Within r2SCAN, neutral V_Cs (8-fold site) in tetragonal CdCs₃Cl₅ (I4/mcm, no. 140) (36-atom cell) is found to have a mean radial shift ⟨Δr⟩ of the defect's first neighbours (negative if inward) of 0.123 Å and a displacement d_max of the most displaced host atom of 0.245 Å.

A neutral C vacancy (next to 3 Sc and 3 Y) in YSc3C2S2 (P3m1) (32-atom cell) was studied in r2SCAN, where its mean radial shift ⟨Δr⟩ of the defect's first neighbours (negative if inward) equals 0.095 Å and its displacement d_max of the most displaced host atom equals 0.130 Å.

Within HSE06, neutral Ta_Ga in orthorhombic TaGaO₄ (Pnc2, no. 30) (24-atom cell) is found to have a mean radial shift ⟨Δr⟩ of the defect's first neighbours (negative if inward) of 0.039 Å and a displacement d_max of the most displaced host atom of 0.274 Å.

Within r2SCAN, neutral V_Mg in hexagonal MgRbCl₃ (P6₃/mmc, no. 194) (40-atom cell) is found to have a mean radial shift ⟨Δr⟩ of the defect's first neighbours (negative if inward) of 0.077 Å and a displacement d_max of the most displaced host atom of 0.148 Å.

Within r2SCAN, neutral V_Au in tetragonal In₄CuAu (P4/mmm, no. 123) (24-atom cell) is found to have a mean radial shift ⟨Δr⟩ of the defect's first neighbours (negative if inward) of -0.117 Å and a displacement d_max of the most displaced host atom of 0.117 Å.

Neutral As_Rh (4-fold site) in hexagonal Rh₆MnSiAs₃ (P6̄m2, no. 187) (33-atom cell) was studied in r2SCAN, where its mean radial shift ⟨Δr⟩ of the defect's first neighbours (negative if inward) equals 0.139 Å and its displacement d_max of the most displaced host atom equals 0.192 Å.

Within r2SCAN, a neutral In-on-Al antisite in Sc3InAl2N6 (P-3m1) (48-atom cell) is found to have a mean radial shift ⟨Δr⟩ of the defect's first neighbours (negative if inward) of 0.109 Å and a displacement d_max of the most displaced host atom of 0.110 Å.

Within r2SCAN, neutral P_Cl in tetragonal Cu₄La₅P₄O₄Cl₂ (I4/mmm, no. 139) (38-atom cell) is found to have a mean radial shift ⟨Δr⟩ of the defect's first neighbours (negative if inward) of -0.003 Å and a displacement d_max of the most displaced host atom of 0.090 Å.

Within r2SCAN+D3(BJ), a neutral S vacancy (site 2 of 5) in Hf2Zr2S5Te3 (P1) (24-atom cell) is found to have a mean radial shift ⟨Δr⟩ of the defect's first neighbours (negative if inward) of 0.098 Å and a displacement d_max of the most displaced host atom of 0.114 Å.

Within r2SCAN, a neutral Al-on-P antisite (next to 2 Al and 2 B) in GaAl3B2P6 (C2) (36-atom cell) is found to have a mean radial shift ⟨Δr⟩ of the defect's first neighbours (negative if inward) of 0.050 Å and a displacement d_max of the most displaced host atom of 0.342 Å.

Within r2SCAN, neutral P_Bi in tetragonal Bi₂Sc₂La₂P (I4/mmm, no. 139) (35-atom cell) is found to have a mean radial shift ⟨Δr⟩ of the defect's first neighbours (negative if inward) of -0.118 Å and a displacement d_max of the most displaced host atom of 0.322 Å.

Within r2SCAN, a neutral Pd vacancy (site 1 of 2) in CaPd6In6 (C2/m) (26-atom cell) is found to have a mean radial shift ⟨Δr⟩ of the defect's first neighbours (negative if inward) of -0.046 Å and a displacement d_max of the most displaced host atom of 0.091 Å.

Within r2SCAN+D3(BJ), neutral V_Te (6-fold site) in orthorhombic TaTe₅ (Cmcm, no. 63) (36-atom cell) is found to have a mean radial shift ⟨Δr⟩ of the defect's first neighbours (negative if inward) of -0.195 Å and a displacement d_max of the most displaced host atom of 0.414 Å.

A neutral P vacancy (site 2 of 4) in In3Ga2P4As (Cm) (30-atom cell) was studied in r2SCAN, where its mean radial shift ⟨Δr⟩ of the defect's first neighbours (negative if inward) equals -0.160 Å and its displacement d_max of the most displaced host atom equals 0.479 Å.

Within r2SCAN, neutral V_Pd in trigonal ZnPd₆La₂ (P3̄m1, no. 164) (27-atom cell) is found to have a mean radial shift ⟨Δr⟩ of the defect's first neighbours (negative if inward) of -0.032 Å and a displacement d_max of the most displaced host atom of 0.103 Å.

Neutral V_S in monoclinic Y₆SiTe₃S₂ (C2/m, no. 12) (36-atom cell) was studied in r2SCAN, where its mean radial shift ⟨Δr⟩ of the defect's first neighbours (negative if inward) equals 0.048 Å and its displacement d_max of the most displaced host atom equals 0.056 Å.

Within r2SCAN, neutral v_V in rhombohedral V₃N₂ (R3̄c, no. 167) (40-atom cell) is found to have a mean radial shift ⟨Δr⟩ of the defect's first neighbours (negative if inward) of 0.012 Å and a displacement d_max of the most displaced host atom of 0.079 Å.

A neutral Ga-on-Nb antisite in Nb2Ga3Al3 (P-4m2) (32-atom cell) was studied in r2SCAN, where its mean radial shift ⟨Δr⟩ of the defect's first neighbours (negative if inward) equals 0.024 Å and its displacement d_max of the most displaced host atom equals 0.090 Å.

Within r2SCAN, neutral V_Br (site 2 of 2) in rhombohedral TlScK₂Br₆ (R3, no. 146) (30-atom cell) is found to have a mean radial shift ⟨Δr⟩ of the defect's first neighbours (negative if inward) of -0.132 Å and a displacement d_max of the most displaced host atom of 1.826 Å.

A neutral Ni-on-Hf antisite in HfTiNi2Ge4 (P4mm) (32-atom cell) was studied in r2SCAN, where its mean radial shift ⟨Δr⟩ of the defect's first neighbours (negative if inward) equals -0.027 Å and its displacement d_max of the most displaced host atom equals 0.089 Å.

Within r2SCAN, neutral v_V (next to 8 V) in cubic AlV₃ (Fm3̄m, no. 225) (32-atom cell) is found to have a mean radial shift ⟨Δr⟩ of the defect's first neighbours (negative if inward) of -0.156 Å and a displacement d_max of the most displaced host atom of 0.156 Å.

Within r2SCAN, neutral V_Ag in cubic GaAgScLa (F4̄3m, no. 216) (32-atom cell) is found to have a mean radial shift ⟨Δr⟩ of the defect's first neighbours (negative if inward) of -0.043 Å and a displacement d_max of the most displaced host atom of 0.178 Å.

A neutral As vacancy in Sc3As2Te (P63/mmc) (48-atom cell) was studied in r2SCAN, where its mean radial shift ⟨Δr⟩ of the defect's first neighbours (negative if inward) equals 0.037 Å and its displacement d_max of the most displaced host atom equals 0.067 Å.

Within r2SCAN, neutral V_Se (next to 1 Mg, 3 Na and 2 Zr) in monoclinic ZrMgNa₂Se₄ (P2/m, no. 10) (32-atom cell) is found to have a mean radial shift ⟨Δr⟩ of the defect's first neighbours (negative if inward) of 0.237 Å and a displacement d_max of the most displaced host atom of 0.450 Å.